crystal	space group	case	functional	remark	result
In6AlP7	R3m	-	GFN1-xTB (tight binding)	-	C44 23.58 GPa; Poisson's ratio from the Hill-averaged bulk and shear moduli 0.330; empirically predicted hardness HV 3.919 GPa
delta′-dititanium nitride	-	Bi dopant on a Ti site, sublattice concentration 1/20	rev-vdW-DF2	-	DOS within ~0.4 eV of EF 0.610 states/eV per atom
Zr4Cd2O	P-1	-	r2SCAN+D3(BJ)-ATM	-	calculated band gap 0.00 eV
molybdenum hemicarbide(11-20) surface	No. 166	7.4 Å thick	DFT (PBEsol)	-	surface energy 3.55 J m⁻²
Sc2NbB6	P6/mmm	C substituting for B, 16.7% C	AM05	doubtful: the average over energy may be far from the value at the Fermi level itself, and can even change the other way	DOS within ~0.4 eV of EF 0.129 states/eV per atom
Ag2LaZn2(100) surface	No. 139	4.3 Å thick	DFT-LDA	-	E_vac − EF 4.04 eV
NbRhPtCu	I-4m2	(100) surface, 7.8 Å film	DFT (PBEsol)	-	surface energy 2.79 J m⁻²
silicon(IV) selenide	No. 14	Ir dopant on a Si site (site 2 of 2), sublattice concentration 1/8	rVV10	-	energy of substitution 2.19 eV
MoNbSeTe3	No. 156	neutral Mo on the Se site, 24-atom cell, chemical potentials of the pure elements	r2SCAN meta-GGA	doubtful: it includes the strain energy of another functional's geometry	ΔEf 4.58 eV
Cu2PdY3	No. 123	-	DFT (PBEsol)	-	bulk modulus B0 84 GPa
Al2In2N3Sb	No. 6	C dopant on a N site (site 3 of 6), sublattice concentration 1/12	r2SCAN+D3(BJ)	-	DOS within ~0.4 eV of EF 0.082 states/eV per atom
aluminium arsenide	No. 136	Se dopant on an As site, sublattice concentration 1/16	PET-MAD-S 1.6 (machine-learned potential)	-	energy of substitution -0.49 eV
Na2LiTlCl6	R3	-	DD-r2SCANH	-	calculated HOMO-LUMO gap 5.559 eV
Ge3Hf5N	No. 193	neutral C interstitial, 36-atom cell, chemical potentials of the pure elements	HSE06 hybrid DFT	doubtful: it includes the strain energy of another functional's geometry	ΔEf 2.02 eV
Al10MgO16	No. 160	neutral O-site vacancy (site 4 of 8), 27 atoms per supercell	evGW@r2SCAN	-	calculated largest gap near EF 5.508 eV; calculated HOMO-LUMO gap 5.508 eV
Ba2PdGa2	-	(001) film, about 11 Å thick (on the ordered crystal's own axes), with Al for the outermost Ga	r2SCAN meta-GGA	-	E_vac − EF 2.43 eV
Cl4Cs2I2Pd(100) surface	No. 139	16.1 Å thick	HSE06 hybrid DFT	-	electron affinity χ 5.09 eV
Al2BaMgZn2	No. 164	neutral Al-site vacancy, 24-atom cell, chemical potentials of the pure elements	HSE06 hybrid DFT	doubtful: it includes the strain energy of another functional's geometry	ΔEf 0.65 eV
Pd6ScSn2(10-10) surface	No. 189	19.4 Å thick	DFT (PBEsol)	-	DOS within ~0.2 eV of EF 0.346 states/eV per atom
Ir8Mo	-	(100) slab, ~8 Å thick ({110} of the parent cubic lattice), outermost Ir replaced by Co	HSE06 hybrid DFT	-	DOS within ~0.2 eV of EF 0.434 states/eV per atom; spin polarization near the Fermi level 6.35 %; highest spin moment of any atom 2.440 Bohr magnetons
AsB7P4Sb2	No. 8	neutral Sb-site vacancy (site 1 of 2), 28 atoms per supercell	DFT-LDA	doubtful: the moment doesn't fit the electron count, so bands are partly filled on this k-mesh	M_tot per cell 0.554 Bohr magnetons; highest spin moment of any atom 0.061 Bohr magnetons
Hf2MoIn	P4/mmm	-	r2SCAN meta-GGA	-	formation energy per atom -0.28 eV/atom
NaRbSe	No. 129	neutral Se self-interstitial, 24-atom cell, chemical potentials of the pure elements	HSE06 hybrid DFT	doubtful: it includes the strain energy of another functional's geometry	ΔEf 0.68 eV
ClO4Y3	No. 63	S dopant on an O site (site 1 of 3), sublattice concentration 1/16	DD-RSH-CAM	-	calculated largest gap near EF 6.198 eV; calculated HOMO-LUMO gap 6.198 eV